Calculated properties

Compound & Space group & Case & Functional & Remark & Result \\
\hline
NbIr2Rh & P4/mmm & neutral interstitial C, 32-atom cell, from the pure elements & HSE06 & doubtful: it includes the strain energy of another functional's geometry & formation energy 1.47 eV \\
In3GaP4 & Pm-3m & - & PET-MAD-S 1.6 (machine-learned potential) & - & volume 19.8 Å³/atom \\
Sr2B2S5 & P1 & neutral S interstitial, 36-atom cell & HISS & - & calculated widest gap near the Fermi level 4.007 eV; calculated gap between filled and empty levels 4.007 eV \\
CaPtPdGa2 & I-4m2 & Sn replacing Ga, 1 in 10 & r2SCAN & - & density of states within about 0.4 eV of the Fermi level 0.472 states/eV per atom \\
Sr2AuZn4Sn3 & C222 & Cd substituting for Zn (site 2 of 3), 1 in 12 & r²SCAN+rVV10 & - & density of states within about 0.4 eV of the Fermi level 0.302 states/eV per atom \\
Mg2HgSe3 & Cc & - & mBJ & doubtful & hole mass (harmonic mean over directions) 0.691 m_e \\
CuAlF6(11-20) surface & R-3 & 4.8 Å film & HSE06 & - & ionization potential 11.49 eV \\
Mg4ZnGa(110) surface & P4/mmm & 11.5 Å film & vdW-DF-C09 & - & work function 3.39 eV \\
MgNbRuAl(110) surface & F-43m & 8.8 Å film & r²SCAN+rVV10 & - & work function 4.27 eV \\
BeZn3Se3S & R3m & - & PET-MAD-S 1.6 (machine-learned potential) & - & bulk modulus 67 GPa \\
V3Ru2Fe2 & R-3m & (0001) surface, 11.8 Å film & SevenNet-0 (machine-learned potential) & - & surface energy 2.75 J/m2 \\
WRh2Co & Amm2 & Ni substituting for Co, 1 in 8 & PBEsol & - & density of states within about 0.4 eV of the Fermi level 0.729 states/eV per atom; spin polarisation near the Fermi level -4.21 %; net spin moment of the cell 4.547 μB; largest spin moment on one atom 0.679 μB \\
Sc2Mn2Ga2C(010) surface & C2/m & 6.6 Å film & r2SCAN & - & mean distance to the nearest neighbour 2.138 Å; distance between the film's outermost nuclei 5.587 Å; shortest distance between two atoms 1.849 Å \\
Cs2BaI4(010) surface & C2/m & 5.1 Å film & r2SCAN & - & ionization potential 6.31 eV \\
ZrTaRu & I4mm & - & MACE-MPA-0 (machine-learned potential) & - & formation energy -0.34 eV/atom \\
Ca2AgCu3Sn4 & C222 & Y replacing Ca, 1 in 6 & vdW-DF & doubtful & density of states within about 0.4 eV of the Fermi level 0.377 states/eV per atom \\
V4Ni2P3(010) surface & Amm2 & 15.7 Å film & PBEsol & - & calculated band gap 0.00 eV \\
Rb2CuF5 & P4/mmm & Cl replacing F (5-fold site), 1 in 20 & HSE06 & - & lattice constant a 6.165 Å; lattice constant c 4.108 Å; mean distance from the doped site to its nearest neighbour 2.353 Å; change in volume per atom 3.046 % \\
boron monoselenide & R3m & isolated sheet, 1 layer & MACE-MPA-0+D3(BJ) (machine-learned potential) & - & cleavage energy 0.11 J/m2 \\
YB(100) surface & Cmcm & 7.0 Å film & HISS & doubtful: it includes the strain energy of another functional's geometry & surface energy 1.74 J/m2 \\
ZrTi3C2 & P-3m1 & neutral Ti vacancy, 36-atom cell, from the pure elements & PBEsol & - & formation energy 4.58 eV \\
InAlCl6 & C2 & isolated sheet, 3 layers & HISS & - & ionization potential 9.50 eV \\
V4ZnAlC2(11-20) surface & P-6m2 & 5.8 Å film & LDA & - & density of states within about 0.2 eV of the Fermi level 0.884 states/eV per atom \\
zirconium digermanide & P6222 & - & MS-B86bl & - & density of states within about 0.4 eV of the Fermi level 0.425 states/eV per atom \\